SG4 predicts that Cl4 Sc4 Se1 Te3 [Fmm2] (remark: doubtful: it includes the strain energy of another functional's geometry) has a ScSeCl–ScTeCl mixing energy (Pmmn endmembers as reference) of 8.615 meV per atom.